Computed values

formula	space group	method	remark	calculated band gap [eV]	experiment
Na3NdBi2S6	C2/m	DFT-r2SCAN	4f levels left out	2.57	-
orthorhombic Te₃Se	#65	DFT-HSE06	-	0.00	-
epsilon-Fe₂C	#162	DFT-HSE06	-	0.00	-
orthorhombic cesium gadolinium copper sulfide CsGd₂CuS₄	#63	DFT-HSE06	-	1.93	-
monoclinic RhTe₂Br	#12	DFT-HSE06	-	0.57	-
Ba3SrS4	P4/mmm	DFT-HSE06	-	3.12	-
tetragonal barium manganese iron phosphide BaMnFeP₂	#119	DFT-HSE06	-	0.26	-
trigonal FeK₃Te₂O₉	#164	DFT-HSE06	-	0.61	-
monoclinic Y₃Pt₂Sn₄ intermetallic	#12	DFT-r2SCAN	-	0.00	-
Na2SrThF8	I-4m2	DFT-r2SCAN	-	7.61	-
orthorhombic Sc₂HfCo₂ intermetallic	#65	DFT-r2SCAN	-	0.00	-
monoclinic InGeF₃	#8	DFT-HSE06	-	3.17	-
cubic Mn₇Co intermetallic	#229	DFT-r2SCAN	-	0.00	-
Mg4PdSn2	Cmmm	DFT-HSE06	-	0.00	-
tetragonal KIF₄	#140	DFT-HSE06	-	4.50	-
C8H14Cl4CuN4S2	P-1	DFT-HSE06	-	1.95	-
Cs2GdScSe4	P-3m1	r2SCAN+rVV10	-	1.91	-
monoclinic strontium lanthanum platinum oxide SrLa₂PtO₆	#14	DFT-HSE06	-	3.91	-
monoclinic La₈MgAg₂ intermetallic	#12	DFT-r2SCAN	-	0.00	-
monoclinic manganese niobium oxide Mn₄Nb₂O₉	#9	DFT-HSE06	-	3.41	-
Cs3CdH5	I4/mcm	DFT-HSE06	-	3.63	-
rhombohedral Ca₃SbP	#161	DFT-HSE06	-	2.00	-
orthorhombic Sc₈InAl₂ intermetallic	#71	DFT-r2SCAN	-	0.00	-
orthorhombic cesium cerium cadmium selenide CsCeCdSe₃	#63	r2SCAN+rVV10	-	1.09	band gap 2.4 eV (orthorhombic)